When the (10-1) surface of TiNb2C2 (C2/c) is calculated with r2SCAN (remark: on (10−1), with the saddle 0.41 eV below the gas), the r2SCAN NH3(g) dissociative chemisorption barrier is 0.00 eV.

We ran HSE06 on Y3Mg2CrS8 (R-3m) and found that its calculated bandgap energy is 2.30 eV.

When neutral V_Zn in monoclinic ZnRbBr3 (No. 4) (under zinc-rich conditions) is calculated with r2SCAN, the formation energy E_f is 3.77 eV.

We ran r²SCAN+D4 on rhombohedral ScSbS3 (No. 160) and found that its shear modulus is 22 GPa and its E is 56 GPa.